{"compound": "KNp2I6", "space_group": "P-31m", "method": "r²SCAN+rVV10", "states at Fermi level with spin-orbit coupling [per eV per atom]": 0.72}
{"compound": "Cu2PtAl", "space_group": "F-43m", "method": "r²SCAN", "states at Fermi level with spin-orbit coupling [per eV per atom]": 0.31, "cohesive energy with spin-orbit coupling [eV/atom]": 4.61}
{"compound": "CoPd9Pt2", "space_group": "P4/mmm, no. 123", "method": "r²SCAN", "states at Fermi level with spin-orbit coupling [per eV per atom]": 1.18}
{"compound": "AgBiO3", "space_group": "Cmmm, no. 65", "method": "r²SCAN", "states at Fermi level with spin-orbit coupling [per eV per atom]": 0.22}
{"compound": "La4SnTeSe2", "space_group": "Imma, no. 74", "method": "r²SCAN+rVV10", "states at Fermi level with spin-orbit coupling [per eV per atom]": 0.40}
{"compound": "Sc3TaPd12", "space_group": "P4/mmm, no. 123", "method": "r²SCAN", "states at Fermi level with spin-orbit coupling [per eV per atom]": 0.27}
{"compound": "Ti2Mo4Sn3C3", "space_group": "C2/c, no. 15", "method": "r²SCAN", "states at Fermi level with spin-orbit coupling [per eV per atom]": 0.60}
{"compound": "CeRhSn", "space_group": "P-62m, no. 189", "method": "r²SCAN", "states at Fermi level with spin-orbit coupling [per eV per atom]": 1.40}
{"compound": "PtRhO4", "space_group": "Cmmm, no. 65", "method": "r²SCAN", "states at Fermi level with spin-orbit coupling [per eV per atom]": 0.40, "cohesive energy with spin-orbit coupling [eV/atom]": 4.42}
{"compound": "Ca3Au2Si4", "space_group": "C2/m", "method": "r²SCAN", "states at Fermi level with spin-orbit coupling [per eV per atom]": 0.36}
{"compound": "Ba8Pd4Pt", "space_group": "R-3m, no. 166", "method": "r²SCAN", "states at Fermi level with spin-orbit coupling [per eV per atom]": 0.45}
{"compound": "Pd2AgAu5", "space_group": "Pbam", "method": "r²SCAN", "states at Fermi level with spin-orbit coupling [per eV per atom]": 0.32}
{"compound": "Y4NpP5", "space_group": "Immm, no. 71", "method": "r²SCAN", "states at Fermi level with spin-orbit coupling [per eV per atom]": 0.13}
{"compound": "YWMnSi2", "space_group": "I-4m2, no. 119", "method": "r²SCAN", "states at Fermi level with spin-orbit coupling [per eV per atom]": 0.51, "cohesive energy with spin-orbit coupling [eV/atom]": 5.34}
{"compound": "Zr3NiIrPtAl3", "space_group": "P-6, no. 174", "method": "r²SCAN", "states at Fermi level with spin-orbit coupling [per eV per atom]": 0.31, "cohesive energy with spin-orbit coupling [eV/atom]": 5.80}
{"compound": "TiTa5Nb2", "space_group": "I4/mmm, no. 139", "method": "r²SCAN", "states at Fermi level with spin-orbit coupling [per eV per atom]": 1.40, "cohesive energy with spin-orbit coupling [eV/atom]": 6.85}